Calculated properties

| Formula | Case | Method | Remark | Arrhenius desorption activation energy of the intact molecule at 400 °C [eV] | log10 of the pre-exponential factor for molecular desorption in s⁻¹ at 400 °C | lg(k_des/s⁻¹), molecular desorption, T = 250 °C | lg(k_des/s⁻¹), molecular desorption, T = 400 °C | lg(k_des/s⁻¹), molecular desorption, T = 550 °C |
|---|---|---|---|---|---|---|---|---|
| amorphous SiO₂ with 4.1 OH per 100 Å² of surface | MoO2Cl2 adsorbed on a full inhibitor layer of butyl(dimethylamino)dimethylsilane (bound by SiMe2(nBu)(NMe2) + H* → SiC6H15* + C2H7N; 2.1 per nm²), less one molecule per cell,, 1.45 nm² cell | transition-state theory on r2SCAN+rVV10 | not checked against measurements; one patch of a glass that a learned potential made; the slab has a lower form; with estimated vibrations | 0.54 | 16.4 | 11.2 | 12.4 | 13.1 |